Computed values

Q: What does r²SCAN+rVV10 give for adsorption of NH2 on Ta-terminated θ-TaN(0001) (bare) (coverage 1.12 per nm², intact) (remark: the program warned about an electronic state; the surface is metastable, as it has a lower form; at best metastable, as a reacted form is lower in r2SCAN+rVV10)?
A: The shortest bond from adsorbate N to surface Ta is 2.16 Å and the largest change in N-H bond length on adsorption is 0.008 Å.